## copper indium diselenide (110) (I4̄2d) on barium titanate (100) (P4mm), fit 2
r2SCAN+rVV10 with HSE06 band edges results
valence band offset ΔE_v (positive if lower in BaTiO₃): 2.57 eV
conduction band offset ΔE_c (positive if lower in BaTiO₃): 0.0282 eV

## cesium hexafluorogermanate (110) (Fm3̄m) on arsenic triselenide (010) (P2₁/c)
r2SCAN+rVV10 with HSE06 band edges results
valence band offset ΔE_v (positive if lower in As₂Se₃): -4.56 eV
conduction band offset ΔE_c (positive if lower in As₂Se₃): 2.26 eV

## P63/mmc YSF(0001) on P-3m1 BaMg2As2(0001)
r2SCAN+rVV10 with HSE06 band edges results
valence band offset ΔE_v (positive if lower in BaMg₂As₂): -2.29 eV
conduction band offset ΔE_c (positive if lower in BaMg₂As₂): -0.329 eV

## dicopper tin trisulfide (010) (Cc) on gallium phosphide (110) (F4̄3m)
r2SCAN+rVV10 with HSE06 band edges results
valence band offset ΔE_v (positive if lower in GaP): 0.524 eV
conduction band offset ΔE_c (positive if lower in GaP): -1.09 eV

## InGaAs₂ (100) (P4̄m2) [zincblende (110)] on silver selenate (011) (Fddd)
r2SCAN+rVV10 with HSE06 band edges results
valence band offset ΔE_v (positive if lower in Ag₂SeO₄): 1.74 eV
conduction band offset ΔE_c (positive if lower in Ag₂SeO₄): 0.267 eV

## strontium hydride bromide (001) (P4/nmm) on barium zirconate (100) (Pm3̄m)
r2SCAN+rVV10 with HSE06 band edges results
valence band offset ΔE_v (positive if lower in BaZrO₃): -0.997 eV
conduction band offset ΔE_c (positive if lower in BaZrO₃): -0.900 eV

## molybdenum disulfide (0001) (P6₃/mmc) on germanium telluride (111) (Fm3̄m)
r2SCAN+rVV10 with HSE06 band edges results
valence band offset ΔE_v (positive if lower in GeTe): -1.15 eV
conduction band offset ΔE_c (positive if lower in GeTe): 0.0195 eV

## Sr₃Ti₂O₇ (001) (I4/mmm) on indium antimonide (110) (F4̄3m)
r2SCAN+rVV10 with HSE06 band edges results
valence band offset ΔE_v (positive if lower in InSb): -2.02 eV
conduction band offset ΔE_c (positive if lower in InSb): 1.35 eV

## barium zincate (0001) (P3₁21) on Cu₃AsS₄ (110) (Pmn2₁)
r2SCAN+rVV10 with HSE06 band edges results
valence band offset ΔE_v (positive if lower in Cu₃AsS₄): -0.821 eV
conduction band offset ΔE_c (positive if lower in Cu₃AsS₄): 2.19 eV

## P41212 TeO2(101) on P4/nmm LaOF(001)
r2SCAN+rVV10 with HSE06 band edges results
valence band offset ΔE_v (positive if lower in LaOF): 0.0368 eV
conduction band offset ΔE_c (positive if lower in LaOF): -2.23 eV

## barium titanate (112̄0) (R3m) on InGaAs₂ (100) (P4̄m2) [zincblende (110)]
r2SCAN+rVV10 with HSE06 band edges results
valence band offset ΔE_v (positive if lower in InGaAs₂): -3.90 eV
conduction band offset ΔE_c (positive if lower in InGaAs₂): -0.791 eV

## tin sesquisulfide (101) (Pnma) on bismuth oxyselenide (103) (I4/mmm)
r2SCAN+rVV10 with HSE06 band edges results
valence band offset ΔE_v (positive if lower in Bi₂O₂Se): 0.671 eV
conduction band offset ΔE_c (positive if lower in Bi₂O₂Se): 0.947 eV

## NdPdBi (110) (F4̄3m) on beryllium oxide (112̄0) (P6₃mc)
r2SCAN+rVV10 with HSE06 band edges results
remark: 4f levels left out
valence band offset ΔE_v (positive if lower in BeO): 5.40 eV
conduction band offset ΔE_c (positive if lower in BeO): -3.98 eV

## aluminum carbide (0001) (R3̄m) on molybdenum diselenide (0001) (P6₃/mmc), fit 2
r2SCAN+rVV10 with HSE06 band edges results
valence band offset ΔE_v (positive if lower in MoSe₂): 0.556 eV
conduction band offset ΔE_c (positive if lower in MoSe₂): 1.30 eV

## barium titanate (112̄0) (R3m) on copper tungsten sulfide (001) (I4̄2m)
r2SCAN+rVV10 with HSE06 band edges results
valence band offset ΔE_v (positive if lower in Cu₂WS₄): -0.687 eV
conduction band offset ΔE_c (positive if lower in Cu₂WS₄): 0.678 eV

## indium monoselenide (0001) (P6₃/mmc) on silver thioarsenite (112̄0) (R3c)
r2SCAN+rVV10 with HSE06 band edges results
valence band offset ΔE_v (positive if lower in Ag₃AsS₃): -0.856 eV
conduction band offset ΔE_c (positive if lower in Ag₃AsS₃): -1.51 eV

## lanthanum fluoride selenide (101̄0) (P6₃/mmc) on hafnium oxide (111) (P2₁/c)
r2SCAN+rVV10 with HSE06 band edges results
valence band offset ΔE_v (positive if lower in HfO₂): 2.33 eV
conduction band offset ΔE_c (positive if lower in HfO₂): -0.892 eV

## disilicon dinitride oxide (110) (Cmc2₁) on zirconia (100) (Pca2₁)
r2SCAN+rVV10 with HSE06 band edges results
valence band offset ΔE_v (positive if lower in ZrO₂): 1.38 eV
conduction band offset ΔE_c (positive if lower in ZrO₂): 2.53 eV

## potassium nitrate (112̄0) (R3m) on copper indium sulfide (101) (I4̄2d)
r2SCAN+rVV10 with HSE06 band edges results
valence band offset ΔE_v (positive if lower in CuInS₂): -3.36 eV
conduction band offset ΔE_c (positive if lower in CuInS₂): 0.506 eV

## Sr₃SiO (010) (Pnma) on HZO (001) (P1̄) [baddeleyite (001)], fit 2
r2SCAN+rVV10 with HSE06 band edges results
valence band offset ΔE_v (positive if lower in HfZrO₄): 4.53 eV
conduction band offset ΔE_c (positive if lower in HfZrO₄): -0.159 eV

## indium monoselenide (0001) (P6̄m2) on silicon (111) (Fd3̄m)
r2SCAN+rVV10 with HSE06 band edges results
valence band offset ΔE_v (positive if lower in Si): 0.909 eV
conduction band offset ΔE_c (positive if lower in Si): 0.894 eV

## KAs (001) (P2₁2₁2₁) on iron(II) fluoride (110) (P4₂/mnm), fit 3
r2SCAN+rVV10 with HSE06 band edges results
valence band offset ΔE_v (positive if lower in FeF₂): 1.45 eV
conduction band offset ΔE_c (positive if lower in FeF₂): -0.917 eV

## silica (101) (P4₁2₁2) on Ag₂BaSnSe₄ (010) (I222)
r2SCAN+rVV10 with HSE06 band edges results
valence band offset ΔE_v (positive if lower in Ag₂BaSnSe₄): -4.46 eV
conduction band offset ΔE_c (positive if lower in Ag₂BaSnSe₄): 2.22 eV

## calcium fluoride (110) (Fm3̄m) on YNiBi (110) (F4̄3m)
r2SCAN+rVV10 with HSE06 band edges results
valence band offset ΔE_v (positive if lower in YNiBi): -6.86 eV
conduction band offset ΔE_c (positive if lower in YNiBi): 2.41 eV

## manganese phosphorus trisulfide (001) (C2/m) on potassium chloride (100) (Fm3̄m)
r2SCAN+rVV10 with HSE06 band edges results
valence band offset ΔE_v (positive if lower in KCl): 0.431 eV
conduction band offset ΔE_c (positive if lower in KCl): -3.18 eV

## rubidium chloride (110) (Fm3̄m) on dysprosium oxytelluride (101) (I4/mmm)
r2SCAN+rVV10 with HSE06 band edges results
remark: 4f levels left out
valence band offset ΔE_v (positive if lower in Dy₂O₂Te): -4.06 eV
conduction band offset ΔE_c (positive if lower in Dy₂O₂Te): 0.567 eV

## cadmium bromide (0001) (P6₃mc) [4H polytype] on magnesium metavanadate (201) (C2/m)
r2SCAN+rVV10 with HSE06 band edges results
valence band offset ΔE_v (positive if lower in MgV₂O₆): 1.65 eV
conduction band offset ΔE_c (positive if lower in MgV₂O₆): 1.55 eV

## sodium oxide (110) (Fm3̄m) on zinc oxide (112̄0) (P6₃mc), fit 3
r2SCAN+rVV10 with HSE06 band edges results
valence band offset ΔE_v (positive if lower in ZnO): 0.952 eV
conduction band offset ΔE_c (positive if lower in ZnO): 2.02 eV

## BaCu₄S₃ (010) (Cmcm) on gallium selenide (0001) (P6̄m2)
r2SCAN+rVV10 with HSE06 band edges results
valence band offset ΔE_v (positive if lower in GaSe): 0.839 eV
conduction band offset ΔE_c (positive if lower in GaSe): -0.0756 eV

## Pmc21 InGaN2(100) [wurtzite (11-20)] on I4mm BaSrTi2O6(110) [perovskite (100)]
r2SCAN+rVV10 with HSE06 band edges results
valence band offset ΔE_v (positive if lower in BaSrTi₂O₆): 1.24 eV
conduction band offset ΔE_c (positive if lower in BaSrTi₂O₆): -0.475 eV

## Fm-3m Cs2SnCl6(110) on I-42d CuGaS2(110)
r2SCAN+rVV10 with HSE06 band edges results
valence band offset ΔE_v (positive if lower in CuGaS₂): -3.04 eV
conduction band offset ΔE_c (positive if lower in CuGaS₂): -1.30 eV

## I4/mmm Sr4As2O(001) on Pm-3m SrZrO3(100)
r2SCAN+rVV10 with HSE06 band edges results
valence band offset ΔE_v (positive if lower in SrZrO₃): 3.04 eV
conduction band offset ΔE_c (positive if lower in SrZrO₃): -0.0591 eV